DFT results

ScSbO₄ (I4₁/a), (110) surface plane
functional: r2SCAN+rVV10
ionization potential (semilocal DFT): 8.02 eV
semilocal electron affinity χ = E_vac − EC: 4.99 eV